First-principles data

According to HSE06, interstitial H at the Σ9 (221)[1-10] symmetric tilt grain boundary in diamond-cubic Si (charge state -1, single solute atom in a 1.33 nm² boundary cell) (remark: not checked against measurements; no finite-size charge correction; its zero is rough, as the thin grains aren't like the bulk) has a lowest segregation energy, referenced to an interstitial site in bulk Si (negative values favour segregation) of -0.22 eV.